compound, symmetry, system, functional, result
Si, -, "He migration by the interstitial mechanism, diamond-cubic, charge 0", RPA+ on HSE06's orbitals, activation energy for 3D migration 0.76 eV
ZrO2, P21/c, "Hf migration by the interstitial mechanism, monoclinic, charge +4", r²SCAN, migration barrier height along [1 0 0] 2.19 eV; upper bound on the migration barrier in the (0 1 0) plane 2.28 eV; upper bound on the 3D migration barrier 2.31 eV